Calculated properties

Compound; Symmetry; System; Theory; Remark; Result
monoclinic HfO2; P21/c; Te on O's site, on the O site with 3 Hf neighbours at a mean 2.08 Å, net spin 1 μB at charge +3 and 0 μB at charge +2, in a metastable form at charge +3; r²SCAN; "it has rearranged away from the named sites; one charge is never the lowest (negative U); such barriers missed their lab check, and real ones can be far lower"; "classical barrier for electron capture at charge state +3 (configuration-coordinate diagram) 1.70 eV; activation barrier for capture of an electron at charge +3, Marcus model 1.74 eV"
amorphous InGaZnO4 of low density (5.53 g/cm³); -; In atom (bonded to 6 O at 2.10 to 2.55 Å), defect-free, quenched sample 1; LAK on r2SCAN geometries; "such values missed their lab check, which had only other elements; a learned potential made the glass"; ¹¹⁵In nuclear quadrupole coupling constant (C_Q) 226 MHz